{"formula": "AbA–BcB–CaC–BcB–AbA–BcB-stacked 6-layer WSe₂ slab", "case": "stacking sequence read from the bottom up, capital letters denote anions", "xc": "r2SCAN+rVV10", "perpendicular separation of neighbouring atomic planes across the gap between layers 1 and 2 from the bottom [Å]": 3.267, "perpendicular separation of neighbouring atomic planes across the gap between layers 2 and 3 from the bottom [Å]": 3.266, "perpendicular separation of neighbouring atomic planes across the gap between layers 3 and 4 from the bottom [Å]": 3.267, "perpendicular separation of neighbouring atomic planes across the gap between layers 4 and 5 from the bottom [Å]": 3.268, "perpendicular separation of neighbouring atomic planes across the gap between layers 5 and 6 from the bottom [Å]": 3.271}
{"formula": "Sn_Ti defect at a depth of 1.0 Å in Si-terminated C49-TiSi₂(021)", "case": "lattice parameters a < c < b, relaxed Sn sits off-site", "xc": "rev-vdW-DF2", "remark": "this method missed its lab check on pure metals; the real surface would probably be partly covered by its own adatoms; metastable, as the impurity lies lower away from the site", "energy change on replacing one titanium atom with tin (source: solid α-tin, sink: solid titanium) [eV]": 2.13}
{"formula": "bilayer of GaSe-type Ga2SSe (S-Ga-Ga-Se from the bottom) on GaS with its upper layer shifted 7/12 of the cell's long diagonal from AbbA AbbA stacking", "case": "sites lettered from the bottom, anions in capitals, strained to a common lattice, AbbA BccB is at 1/3", "xc": "r2SCAN+rVV10", "remark": "not checked against measurements", "E − E(AbbA BccB) [meV per unit cell]": 8.19, "vdW gap d_vdW (atomic plane to atomic plane) [Å]": 3.246, "dipole potential step (upper vacuum relative to lower vacuum) [mV]": 219.9}
{"formula": "Mo(110), with half a layer of O in threefold hollows (2×1)", "case": "one impact of a neutral 35 eV Ar atom, incident along the normal, aimed at a point 0.1 Å from the highest Mo atom, on a line that passes 1.77 Å from O 1.1 Å above the top and 1.78 Å from O 1.1 Å above the top, slab at 0 K, depths below the host's highest atom, negative above it", "xc": "r2SCAN molecular dynamics", "remark": "one trajectory, not a mean", "projectile kinetic energy at 33.9 fs [eV]": 8.88, "projectile kinetic energy at 43.3 fs [eV]": 10.35, "projectile kinetic energy at 52.4 fs [eV]": 10.64, "projectile kinetic energy at 61.5 fs [eV]": 10.68, "projectile kinetic energy at 79.6 fs [eV]": 10.71, "projectile kinetic energy at 88.6 fs [eV]": 10.72}
{"formula": "the reaction CH2C* → CHC* + H* on Al-terminated NiAl(100)", "xc": "harmonic transition-state theory on rev-vdW-DF2", "remark": "this method missed its lab check on barriers", "log10 of the forward rate constant in s⁻¹ at 200 °C": 4.8, "log10 of the forward rate constant in s⁻¹ at 300 °C": 6.2, "log10 of the forward rate constant in s⁻¹ at 400 °C": 7.3, "log10 kb (s⁻¹ per site, unit coverages) at 300 °C": 4.6}
{"formula": "C on O's site with added F near the interface of amorphous SiO2 on amorphous InGaZnO4", "case": "1.7 Å into the amorphous InGaZnO4 from interface 1", "xc": "r²SCAN", "remark": "one site in one model; a metastable level in HSE06; the glass itself may hold the carrier; the passivant doesn't stay bonded at the defect; includes a wider rearrangement of the stack; an unsure charge correction; the same calculation in HSE06 missed its lab check", "(+4/+3) charge transition level above the a-InGaZnO₄ VBM [eV]": 0.42}
{"formula": "B diffusion along the coherent interface of Rh(111) with Ru(0001)", "case": "surface cell ratio 1:1, misorientation 0°, Ru strain ε1 = -0.6%, ε2 = -0.6%", "xc": "GGA-PBEsol", "remark": "the same calculation in r2SCAN missed its lab check; an idealized interface", "migration activation energy Em of the B interstitial along [-101] [eV]": 2.24, "migration activation energy Em of the B interstitial along [1-21] [eV]": 2.24}
{"formula": "amorphous InGaZnO_x (In/Ga/Zn molar ratio 2/1/1)", "case": "O atom (bonded to 1 In and 2 Ga; 2.72 Å from the defect) at interstitial H (charge -1; as H on metal; nearest metals Ga at 1.6 Å, In at 2.6 Å, Ga at 2.7 Å, Zn at 2.7 Å and Ga at 2.8 Å)", "xc": "LAK on r2SCAN geometries", "remark": "such values missed their lab check; a learned potential made the glass; usually not the lowest form at this charge", "NQCC C_Q for ¹⁷O [MHz]": -4.64}